Simulation summary

* monoclinic Cs4 Fe2 S5 (space group Cm): GGA-PBEsol (remark: not the ground state) theoretical density 3.250 g/cc, average nearest-neighbor distance 2.603 Å, unit-cell edge length a 11.83 Å, b 7.842 Å, c 9.300 Å, conventional unit cell angle β 107.9 deg
* hexagonal Ga2 Y1 (space group P6/mmm), uniaxial strain ε = +1.5% along [0001]: GGA-PBEsol (remark: without LO-TO splitting) highest phonon wavenumber at q = 0 (without LO–TO splitting) 277 cm-1
* trigonal Al1 N2 Ti1 (space group P3m1): LDA (remark: doubtful: it includes the strain energy of another functional's geometry) E$_f$ -1.61 eV per atom
* CaSeO4 (space group F-43m): GGA-PBE V/N 17.5 Å3/atom
* triclinic Cd3 S3 Se1 Zn1 (space group P1), P1-ordered, unlike-pair fraction 42%: LDA (remark: doubtful: it includes the strain energy of another functional's geometry) E$_f$ -0.68 eV per atom
* wurtzite BeS (space group P63mc), at 5 GPa: GGA-PBE lowest zone-centre optic mode frequency (negative when imaginary) 158.3 cm-1, mean high-frequency relative permittivity 5.343
* tetragonal Br1 Cl1 F2 Pb2 (space group P4mm), +3% strain along [100], no Poisson relaxation: GGA-PBE average nearest-neighbor distance 2.775 Å, smallest first-neighbour distance of lead 2.528 Å, d$_{max}$ from Pb to its first coordination shell 2.646 Å
* TaSbS5 (space group I4mm): GGA-PBE E$_f$ -0.20 eV per atom